{"compound": "LaIr2In2", "space_group": "I4/mmm", "method": "HISS+SOC", "calculated band gap [eV]": 0.00}
{"compound": "SrHfAs2O8", "space_group": "P-3m1", "method": "DFT-HSE06", "calculated band gap [eV]": 5.72}
{"compound": "CaSc2ZrO6", "space_group": "R3", "system": "under an applied pressure of 7.5 GPa", "method": "DFT-HSE06", "calculated band gap [eV]": 6.17}
{"compound": "InMoO4F", "space_group": "C2/m", "method": "DD-RSH-CAM", "calculated band gap [eV]": 7.76}